Calculated properties

crystal & case & functional & remark & trap energy E$_{T}$ − E$_{V}$ for the +3/0 transition, with respect to the Al$_{0.5}$Ga$_{0.5}$N valence band [eV] & trap depth below the Al$_{0.5}$Ga$_{0.5}$N conduction band edge, +3/0 transition [eV] \\
\hline
gallium vacancy near the heterointerface of pseudomorphic Al$_{0.5}$Ga$_{0.5}$N grown on GaN(0001) & 1.6 Å inside GaN from its N-polar (000-1) interface with Al$_{0.5}$Ga$_{0.5}$N (interface 2), bonded to 4 N & HSE06 & one site in one model; the defect moves or rebonds away from this site; not converged with the cell's size; this method missed its lab check & 1.15 & 3.00 \\